hexagonal lanthanum oxide (space group P-3m1), Ru on the La site (Ru$_{\mathrm{La}}$) by r2SCAN (remark: this charge state isn't settled) → nearest-neighbor Ru-O distance (charge state +5) 1.90 angstrom, ruthenium displacement from the lattice site in the +5 charge state 0.50 angstrom